compound; symmetry; method; bulk modulus B0 [GPa]
AlNiSb; F-43m, no. 216; HISS; 124
W₄Se₃STe₄; Cm, no. 8; rVV10; 43
PtNi3Ge2Si2; Amm2; SevenNet-0 (machine-learned potential); 159
BaPtTe; P63/mmc; DFT-PBEsol; 65
CSi₇; Amm2, no. 38; PET-OMAD-S (machine-learned potential); 100
HfZr3Cu2; P4mm; PET-OMAD-S (machine-learned potential); 107
VBaSbO₆; P312, no. 149; DFT-PBEsol; 94
MgHfIrIn; F-43m; DFT-HSE06; 148
CaRaBaSeO₆; F-43m, no. 216; PBEsol+D3(BJ); 128
Mg8Ni3Rh; C2/m; SevenNet-l3i5 (machine-learned potential); 54
ScAl2N3; I-4m2; DFT-PBEsol; 179
RhBaSi₃; I4mm, no. 107; SevenNet-0 (machine-learned potential); 91